First-principles data

## reduced-density amorphous InGaZnO4 (ρ = 4.75 g cm⁻³), O atom (bonded to 1 In, 1 Ga and 1 Zn at 1.85 to 2.19 Å), defect-free, melt-quenched sample 1
HSE06 on r²SCAN geometries results
remark: such values missed their lab check; a learned potential made the glass
¹⁷O quadrupole coupling constant (C_Q): 4.75 MHz